Calculations on FeCo3 (Pmmm) (-1% uniaxial strain along [010]) with GGA-PBEsol yield a magnetic moment of 1.79 μ_B/atom.

Calculations on KGeAsI2 (P-6m2) (at 1.5 GPa) with GGA-PBE yield a D(E) averaged from about 0.2 eV below to about 0.2 eV above EF of 1.141 states/eV per atom.

Calculations on GaN₅Sc₄ (R3̄m) with DFT-LDA yield a volume per atom of 10.6 Å3/atom.

Calculations on Ge₂Si₃ (Imm2) with r²SCAN yield a heat of formation of 0.01 eV atom⁻¹.